At the r²SCAN+rVV10 level, Na2Bi2Ti3O10 (Pc) shows a density ρ of 6.12 g/cc, a decomposition energy (negative if stable) of 8 meV atom⁻¹ and an energy of cohesion of 5.54 eV/atom.